Simulation summary

When tetragonal Sr3AlSbO7 (I4mm) is calculated with r2SCAN meta-GGA, the ab-plane hole mass is 0.93 m_e.
We ran r2SCAN meta-GGA on orthorhombic CsKMgH4 (Cmcm) and found that its effective mass of holes in the c direction is 1.1 m_e, its hole effective mass along [100] is 1.5 m_e and its hole mass along the b-axis is 13 m_e.
We ran r²SCAN+rVV10 on SrYAgTe3 (Cmcm) and found that its effective mass of holes in the c direction is 0.46 m_e, its hole effective mass along [100] is 0.48 m_e and its hole mass along the b-axis is 1.1 m_e.
When rhombohedral KInCr2O8 (R-3) is calculated with r2SCAN meta-GGA, the ab-plane hole mass is 7.2 m_e and the effective mass of holes in the c direction is 7.7 m_e.
When RbAgPuSe3 (Cmcm) is calculated with r²SCAN+rVV10, the effective mass of holes in the c direction is 0.71 m_e and the hole effective mass along [100] is 4.0 m_e.
When monoclinic SrCuGaF6 (C2) is calculated with r2SCAN meta-GGA, the hole mass 2° off the a-axis is 16 m_e and the hole mass along the b-axis is 19 m_e.
When orthorhombic ZnInCrS4 (Imma) is calculated with r2SCAN meta-GGA, the hole mass along the b-axis is 0.47 m_e, the effective mass of holes in the c direction is 3.8 m_e and the hole effective mass along [100] is 8.1 m_e.
When Ni3Ti3Te2O16 (Cm) is calculated with r²SCAN+U, the hole effective mass along [100] is 2.3 m_e, the hole mass along the b-axis is 3.2 m_e and the effective mass of holes in the c direction is 24 m_e.
We ran r²SCAN+rVV10 on monoclinic ZnRuCl6 (C2/m) and found that its effective hole mass mh parallel to [101] is 0.87 m_e.
When triclinic CsIrHF6 (P1) is calculated with r2SCAN meta-GGA, the hole eff. mass (20° from [1−11]) is 36 m_e.
We ran r2SCAN meta-GGA on monoclinic Na2LaPuO6 (P2_1/c) and found that its hole eff. mass (10° from [10−1]) is 4.7 m_e, its hole mass along the b-axis is 7.6 m_e and its effective hole mass along a direction tilted 26° from the normal to the a–b plane is 8.0 m_e.
When rhombohedral Na2AgAcCl6 (R3) is calculated with r²SCAN+rVV10, the ab-plane hole mass is 9.7 m_e and the effective mass of holes in the c direction is 4.7 m_e.